Computed values

paraelectric barium aluminum oxide was studied in r2SCAN+U ΔSCF, where its Stokes shift of the Eu²⁺ emission equals 0.60 eV.